Calculated properties

Q: What does r²SCAN+U give for Co₃ZnO₇ (R3̄, No. 148)?
A: The formation enthalpy is -1.03 eV atom⁻¹.

Q: What does r2SCAN meta-GGA give for Ti2Pt8Ge (Immm)?
A: The real part of the dielectric function at 633 nm is 12 and the imaginary dielectric function ε_2(633 nm) is 32.

Q: What does r2SCAN meta-GGA give for BiSn₂Ti₈ (C2/m, No. 12)?
A: The mean Bader charge on titanium atoms is 0.56 e, the mean Bader charge on tin atoms is -1.52 e and the mean Bader charge on bismuth atoms is -1.44 e.

Task: estimate the r2SCAN meta-GGA result for In₃Zn (P4/mmm, No. 123).
Answer: n(Zn 3d) per atom summed over filled states 10, mean energy of the filled zinc 3d states measured from the Fermi level -7.67 eV, n(In 5s) per atom summed over filled states 1.4, mean energy of the filled indium 5s states measured from the Fermi level -4.70 eV, n(In 5p) per atom summed over filled states 2.0 and mean energy of the filled indium 5p states measured from the Fermi level -3.69 eV

Q: What does r²SCAN+rVV10 give for C₁₃H₁₃N₃OS (P2₁, No. 4)?
A: The single-crystal elastic constant C11 is 20.7 GPa, the single-crystal elastic constant C12 is 19.2 GPa, the single-crystal elastic constant C13 is 9.1 GPa, the single-crystal elastic constant C22 is 25.2 GPa, the single-crystal elastic constant C23 is 11.4 GPa and the single-crystal elastic constant C33 is 34.1 GPa.

Task: estimate the r²SCAN+U result for UBaK₂F₈ (I4̄m2, No. 119).
Answer: average Bader volume of K 18.8 Å^3, average Bader volume of Ba 24.2 Å^3, average Bader volume of U 16.4 Å^3 and average Bader volume of F 15.8 Å^3

Task: estimate the r2SCAN meta-GGA result for TiLa₂CaO₆ (R3̄, No. 148).
Answer: average Bader volume of Ca 10.7 Å^3, average Bader volume of La 18.8 Å^3, average Bader volume of Ti 6.7 Å^3 and average Bader volume of O 13.5 Å^3

Q: What does r²SCAN+rVV10 give for TbPr₂K₃Se₆ (C2/m, No. 12)?
A: The formation enthalpy is -2.03 eV atom⁻¹.